Simulation summary

crystal	space group	case	theory	longest Si–X distance (X = first-shell neighbor) [angstrom]	average transverse strain [%]
Ag2HgSiSe2Te2	Pm	uniaxial [001] strain of -2.4%	r2SCAN	2.554	0.874